First-principles data

With HSE, we obtain for Ba$_{3}$Tm$_{4}$O$_{9}$ in R32 (remark: 4f moments left out) a net magnetic moment μ of 0.0 μ_B/atom.

Calculations on PbLa2Ti4O12 in Amm2 with HSE yield a net magnetic moment μ of 0.0 μ_B/atom.

With r²SCAN, we obtain for TaW$_{2}$ in Fmmm a net magnetic moment μ of 0.0 μ_B/atom.

Calculations on TlMo$_{3}$Te$_{3}$ in P6$_{3}$/m with r²SCAN+rVV10 yield a net magnetic moment μ of 0.0 μ_B/atom.

With r²SCAN+rVV10, we obtain for Lu2PSe in I41/amd a net magnetic moment μ of 0.0 μ_B/atom.

With r²SCAN, we obtain for Tl2Pb2O3 in C2/c a net magnetic moment μ of 0.0 μ_B/atom.

With r²SCAN+rVV10, we obtain for LiInGaGeSb in R3m a net magnetic moment μ of 0.0 μ_B/atom.

With r²SCAN+rVV10, we obtain for KNbSe$_{2}$ in Cm a net magnetic moment μ of 0.0 μ_B/atom.